Computed values

Compound; Space group; System; Functional; Remark; Result
SrAu2SnSe4; I222; electron self-trapping; r2SCAN+rVV10; -; "polaron binding energy 0.22 eV; level position below the CBM 0.78 eV; lattice distortion energy 0.56 eV"
TmMoO4F; C2/m; self-localized hole; DFT-r2SCAN; -; "polaron binding energy 0.87 eV; energy level above the valence band maximum 3.14 eV; lattice distortion energy 2.27 eV"
ordered inverse spinel Mg2TiO4; -; self-localized hole; DFT-r2SCAN; -; "polaron binding energy 0.76 eV; energy level above the valence band maximum 2.24 eV; lattice distortion energy 1.48 eV; hopping activation energy Ea 0.23 eV"
ordered BeSe0.5S0.5; I-42d; electron self-trapping; DFT-r2SCAN; no self-trapped carrier was found; polaron binding energy 0.00 eV
alpha-GaGeTe; -; self-localized hole; r2SCAN+rVV10; no self-trapped carrier was found; polaron binding energy 0.00 eV
ordered Mg0.75Zn0.25Se; P-43m; self-localized hole; r2SCAN+rVV10; no self-trapped carrier was found; polaron binding energy 0.00 eV
low clinoenstatite MgSiO3; -; electron self-trapping; DFT-r2SCAN; -; "polaron binding energy 0.41 eV; level position below the CBM 3.29 eV; lattice distortion energy 2.88 eV; hopping activation energy Ea 0.41 eV"
RuSbS; P21/c; electron self-trapping; DFT-r2SCAN; no self-trapped carrier was found; polaron binding energy 0.00 eV
AgBiS2; R-3m; self-trapped electron; DFT-r2SCAN; no self-trapped carrier was found; polaron binding energy 0.00 eV
In2GeS4; Pnma; self-trapped hole; DFT-r2SCAN; no self-trapped carrier was found; polaron binding energy 0.00 eV
Zn3GaAlSe6; R3; electron self-trapping; DFT-r2SCAN; no self-trapped carrier was found; polaron binding energy 0.00 eV
RbH2PO2; Pnma; electron self-trapping; DFT-r2SCAN; -; "polaron binding energy 1.22 eV; level position below the CBM 3.89 eV; lattice distortion energy 2.67 eV; hopping activation energy Ea 0.73 eV"
K2Zr(BO3)2; R-3m; self-trapped electron; DFT-r2SCAN; -; "polaron binding energy 0.34 eV; level position below the CBM 1.29 eV; lattice distortion energy 0.95 eV"
CaZnOS; P63mc; electron self-trapping; DFT-r2SCAN; no self-trapped carrier was found; polaron binding energy 0.00 eV
Sr3As4; Fdd2; self-localized hole; r2SCAN+rVV10; no self-trapped carrier was found; polaron binding energy 0.00 eV
ordered Cd0.2Zn0.8Te0.8S0.2; Imm2; self-localized hole; r2SCAN+rVV10; no self-trapped carrier was found; polaron binding energy 0.00 eV
LaRhO3; Pnma; self-localized hole; DFT-r2SCAN; no self-trapped carrier was found; polaron binding energy 0.00 eV
BaLa2O4; Fd-3m; electron self-trapping; DFT-r2SCAN; no self-trapped carrier was found; polaron binding energy 0.00 eV
Mg5CdO6; C2/m; electron self-trapping; DFT-r2SCAN; no self-trapped carrier was found; polaron binding energy 0.00 eV
ordered CuAlTe0.5Se1.5; C2; self-localized hole; DFT-r2SCAN; no self-trapped carrier was found; polaron binding energy 0.00 eV
MgZn2N2; P-3m1; self-localized hole; DFT-r2SCAN; no self-trapped carrier was found; polaron binding energy 0.00 eV
Cu2HgSiTe3Se; Cm; electron self-trapping; r2SCAN+rVV10; no self-trapped carrier was found; polaron binding energy 0.00 eV
AgHg2AlTe4; I-42m; electron self-trapping; r2SCAN+rVV10; no self-trapped carrier was found; polaron binding energy 0.00 eV
double perovskite Ca2ScSbO6; -; self-localized hole; DFT-r2SCAN; -; "polaron binding energy 0.64 eV; energy level above the valence band maximum 1.76 eV; lattice distortion energy 1.12 eV; hopping activation energy Ea 0.27 eV"